First-principles data

Calculations on Pb substituting for Al (next to 1 Cu and 3 Ru) in RuCuAl4 in R-3m (1 in 16) with DFT-LDA yield an a-axis lattice constant of 4.038 Å, a c-axis length of 20.61 Å, an average of the 4 shortest interatomic distances from the doping site of 2.660 Å and a volume change per atom of 1.838 %.
With GGA-PBEsol, we obtain for cubic strontium zirconate in Pm3̄m, no. 221 an a-axis lattice constant of 4.134 Å, a D_calc of 5.333 g/cm3, a ⟨d_NN⟩ of 2.238 Å and an average distance from Zr to its 6 nearest neighbors of 2.067 Å. Measurements on it find a = 4.154 Å (cubic perovskite, high-temperature phase, stable above 1360 K) and a density of 5.48 g/cm³ (cubic, theoretical density).
With GGA-PBEsol, we obtain for CdZn5Se3Te3 in P3m1 an a-axis lattice constant of 4.170 Å and a c-axis length of 20.73 Å.
With GGA-PBEsol, we obtain for S₄SeTeZn₆ in R3, no. 146 an a-axis lattice constant of 6.754 Å and a c-axis length of 19.22 Å.